Computed values

r²SCAN gives a defect pair of an Y-for-Sn substitution and a Na-for-Sn substitution (Y_Sn–Na_Sn) in alpha-SnO (space group P4/nmm) (in the q = 0 charge state) a net Bader charge of one tin atom located 5.0 Å from the centre of the defect of 1.32 e.
binary-encounter-Bethe (BEB) theory on G0W0 levels//ωB97X-D3(BJ) gives gaseous SnCl4(OMe2) (name: tetrachloro(dimethyl ether)tin) (remark: this method missed its lab check) a maximum total electron-impact ionization cross section of 24.7 Å².
r²SCAN gives an In atom (bonded to 5 O; to 6 O without the defect; 3.87 Å from the defect) at an O vacancy (charge +2; the missing O was bonded to 2 In and 2 Zn; nearest metals In at 2.1 Å, Zn at 2.4 Å, In at 2.5 Å, Zn at 2.7 Å and Zn at 2.9 Å) in amorphous InGaZnO_x (In/Ga/Zn molar ratio 5/1/3) (remark: not checked against measurements; a learned potential made the glass; includes a lasting rearrangement of the glass; without the cell's charged background, about 0.2 eV higher per unit of positive charge; with the core hole its sign may differ) an initial-state contribution to the In 1s binding energy shift from the average over In atoms in the defect-free film of 0.09 eV and an In 1s binding energy shift without final-state effects, relative to the same atom in the absence of the defect of 0.09 eV.
r2SCAN ΔSCF on r2SCAN+rVV10 geometries predicts that a Cl atom (in CH3Cl2Si; bonded to Si, and to Hf of the surface; one of 2 alike) of reacted SiMeCl3 (split into CH3Cl2Si (on Hf and O) and Cl (on Hf)) on bare monoclinic HfO2(-111) (coverage 0.76 per nm²) (remark: its lab check passed, but had no case like this; other products may be lower) has a Cl 2p3/2 binding energy (referenced to the vacuum level of the adsorbate-free surface, calibrated to one measured line) of 205.58 eV.
r2SCAN+rVV10 gives the band of the rock of CH3 bonded to Si (mixed with the wag of SiH2 bonded to C and Ge; 2 modes per cell) at the reacting site after the step SiH3CH3(g) → SiH2CH3* + H* (at two bonded surface atoms (bare Ge and bare Ge)) on otherwise hydrogen-covered silicon (110) face (in-plane cell area of 1.3 nm²) (remark: the product may have lower forms) a relative weight of the specified vibration in the band of 60 %.
CCSD(T)//ωB97X-D3(BJ) gives the gas-phase dissociative electron attachment e⁻ + Sc(NMe2)2(OH) → Sc(NMe2)(OH) + NMe2⁻ (remark: not checked against measurements) a thermodynamic energy threshold E_thr at 0 K of 3.36 eV.
r²SCAN gives a Mn-for-Zr substitution (Mn_Zr) in monoclinic ZrO₂ (space group P2₁/c) (net spin moment: 1 μB for charge +2, 2 μB for charge +1) (remark: the spin is unsure; may be a broken-symmetry spin state; one charge would lose its carrier to a band) a configuration coordinate displacement ΔQ for the +2/+1 transition of 1.88 amu^½ Å and a maximum displacement of any atom between the q = +2 and q = +1 geometries of 0.18 Å.
r2SCAN with half a core hole gives an O atom (neighbours Ga at 1.86 Å (which has 5 O), Zn at 1.95 Å (4 O), Zn at 1.97 Å (4 O), Zn at 2.05 Å (4 O)) in non-crystalline Ga-Zn oxide of metal composition Ga:Zn = 1:2 (quenched, defect-free, sample ID 6, 1 eV broadening applied, energy calibrant: measured ZnO peak) (remark: such values missed their lab check; a learned potential made the glass) an oxygen K-edge XAS onset (0.25 Mb cross-section threshold) of 533.00 eV, an O K-edge XAS intensity-weighted average energy (IWAE, 528–548 eV) of 539.21 eV, an O K-edge XAS peak position (1st of 2 peaks) of 537.4 eV and an energy of the 2nd of 2 peaks in the O K-edge XANES of 541.0 eV.
r2SCAN + one-dimensional multiphonon theory with HSE06 coupling predicts that Cu on Ti's site in rutile TiO2 (space group P42/mnm) (net spin 1 μB at charge -2 and 0 μB at charge -3) (remark: depends on the cell's size; the host also self-traps holes; from an extrapolated curve; other routes probably dominate; such values missed their lab check badly, and real capture can be far faster) has a direct non-radiative multiphonon capture cross-section for holes at 300 K, defect initially in charge state -3 of 1.9e-24 cm².
r2SCAN+rVV10 gives single Pb atom on suspended single-layer 1T-SnS₂ with one V_S in the top face (at the transition state for crossing the sheet) a height relative to the layer mid-plane (negative below) of -3.40 Å, a net Bader charge of Pb of 1.02 e, a Hirshfeld magnetic moment of Pb of 0.00 Bohr magnetons, a N↑ − N↓ of 0.0 Bohr magnetons, a shortest Pb–S interatomic distance of 2.51 Å and a deformation energy, E_def, of the 2D sheet of 4.29 eV.
r²SCAN gives oxygen-deficient ferroelectric o-phase Hf₀.₇₅Zr₀.₂₅O₂ (Pca2_1), uncompensated, O-site vacancy fraction 6.25% (zero stress, one Hf₂₄Zr₈O₆₀ SQS supercell, coherent switching, oxygen moving across the cation planes, Pbcm pathway) (remark: not checked against measurements) a ΔEsw (switching barrier) of 137.4 meV per formula unit, a relative energy of the reversed state (initial state = 0, dopants not redistributed) of 9.6 meV per formula unit and a spontaneous polarization Ps (half the switched charge along c) of 66.4 μC cm⁻².
PBEsol predicts that perovskite BaTiO₃ with 1 Bi and 1 K co-substituted on the Ba site in 8 formula units (zero-stress geometry with Cm symmetry, lowest-energy atomic arrangement found, axes chosen so that apc ≤ bpc ≤ cpc) (remark: not checked against measurements; functionals give different space groups) has a lattice parameter a of 3.931 Å, a lattice parameter b of 3.931 Å, a lattice parameter c of 4.097 Å, a Vf.u. of 63.32 Å3 and a ⟨B–X–B⟩ angle (B = octahedral cation, X = bridging anion) of 170.2 °.